Computed values

compound  space group  case  functional  remark  defect formation enthalpy ΔH_f [eV]
FeCo2PtNi4  Pmmm  neutral Ni vacancy (next to 4 Co, 4 Fe and 4 Ni), 32-atom cell, from the pure elements  PBEsol  -  2.19
In8PAs3Sb4  R3m  neutral antimony on the arsenic site (site 2 of 3), supercell size: 48 atoms, reference: pure elements  PBEsol  -  0.24
Hf9In2Al  P4/mmm  neutral Al-on-In antisite, 24-atom cell, from the pure elements  PBEsol  -  -0.21
Zn6MgSe7  R3m  neutral selenium monovacancy (site 6 of 7), supercell size: 42 atoms, reference: pure elements  HSE06  doubtful: it includes the strain energy of another functional's geometry  3.75
Pt3Y7  P63mc  neutral carbon interstitial defect, 40-atom host supercell, Pt-rich regime  PET-OMAD-S (machine-learned potential)  -  -0.12
LuSi2NbO8  I-4  neutral niobium monovacancy, supercell size: 48 atoms, reference: pure elements  r2SCAN+rVV10  -  17.94
SnCd2MgO4  Amm2  neutral magnesium interstitial, supercell size: 32 atoms, reference: pure elements  HSE06+D3(BJ)  doubtful: it includes the strain energy of another functional's geometry  -0.44
Ga4In3AsSb6  Cm  neutral indium on the antimony site (site 1 of 6), supercell size: 42 atoms, reference: pure elements  vdW-DF-cx  doubtful: it includes the strain energy of another functional's geometry  1.30
PdV2  Fd-3m  neutral hydrogen interstitial defect, 24-atom host supercell, V-rich regime  LAK  doubtful: it includes the strain energy of another functional's geometry  0.41
Zn3HgCd2Te6  Pm  neutral cadmium monovacancy (site 1 of 2), supercell size: 24 atoms, reference: pure elements  PBEsol  -  2.18
CdHgS2  I-42d  neutral Cd-on-Hg antisite, 32-atom cell, from the pure elements  LDA  doubtful: it includes the strain energy of another functional's geometry  -0.78
KAsS3  P21  neutral As vacancy, 30-atom cell, from the pure elements  PET-OMat-S (machine-learned potential)  -  1.65